At the HSE level, the ($\mathrm{Ca_{Al}}$ + $\mathrm{Hf_{Al}}$) complex in alpha-Al$_{2}$O$_{3}$ in R$\bar{3}$c (charge +1, spin 1/2, about C1 symmetry, nucleus: Al with 6 O at 1.80 to 2.01 Å, 1.97 Å from the atom with the most spin) (remark: the isotropic part lacks core polarization) shows a ²⁷Al Fermi contact coupling A$_{iso}$ of -15.8 MHz and a ²⁷Al dipolar hyperfine coupling b (A$_{∥}$ = a$_{iso}$ + 2b) of -0.57 MHz.

At the DD-PBE0 on HSE06 geometries level, Hf on Al's site next to S on N's site in wurtzite AlN in P63mc (charge 0, spin 1, about C3v symmetry, nucleus: Al with 3 N at 1.85 to 1.87 Å and 1 S at 2.19 Å, 3.76 Å from the atom with the most spin, mean of 3 alike) (remark: the isotropic part lacks core polarization) shows a ²⁷Al Fermi contact coupling A$_{iso}$ of 25.4 MHz and a ²⁷Al dipolar hyperfine coupling b (A$_{∥}$ = a$_{iso}$ + 2b) of 1.97 MHz.